DFT results

| formula | space group | system | functional | result | experiment |
|---|---|---|---|---|---|
| CaGa2O4 | P21/m | on the lattice of CaAl2O4 | HSE06+BSE | RI at 589 nm (incl. excitons) 1.927 | unstrained CaGa2O4 (phase not stated): refractive index = 1.778 (at 589 nm, greatest principal value) |
| TaMoRu3Ag3 | P-6m2 | on the lattice of TaMoRu3Pt3 | HSE06 hybrid DFT | calculated band gap E_g 0.00 eV | - |